Calculated properties

compound, space group, system, theory, mean outward shift of the defect site's first shell of neighbours [Å], largest shift of a host atom [Å]
La9In3O2, #164, "neutral oxygen vacancy, calculated in a cell of 28 atoms", r2SCAN, 0.034, 0.083
W3RhB3, #63, "neutral boron vacancy (next to 1 B), calculated in a cell of 42 atoms", r2SCAN, -0.042, 0.141